Task: estimate the SevenNet-0 (machine-learned potential) result for Cd<sub>3</sub>HgZnS<sub>5</sub> (R3m).
Answer: bulk modulus B<sub>0</sub> 55 GPa

Task: estimate the hybrid DFT (HSE06) result for CaCoSb<sub>2</sub> (P4/nmm).
Answer: computed band gap 0.0 eV